Computed values

Crystal; Space group; Case; Theory; Minimum vertical separation between the two lowest conduction bands near the CBM (HSE06, up to 5 eV) [eV]
wolframite InTaO4; No. 13; -; HSE06; 0.13
Ga4Ge3O12; No. 62; -; HSE06; 0.52
chalcopyrite BeGeN2; -; -; HSE06; 0.00
tetragonal Bi4Ti3O12; -; -; HSE06; 0.20
Si3P2S3; No. 225; carriers: electrons; HSE06; 0.00
MgBe2Al2N4; P-3m1; -; HSE06; 0.21
Y2Ge3O9; No. 176; carriers: electrons; HSE06; 1.25
Ba2Ge3SiO10; P21; carriers: electrons; HSE06; 0.65
Si(SO4)2; No. 58; -; HSE06; 2.66
Sr2[B(OH)4](PO4); No. 82; -; HSE06; 0.81
paratellurite (TeO2); -; -; HSE06; 0.42
gallium aluminum oxide (Ga3AlO6); No. 11; carriers: electrons; HSE06; 1.64
Cd(ClO4)2; No. 205; carriers: electrons; HSE06; 1.96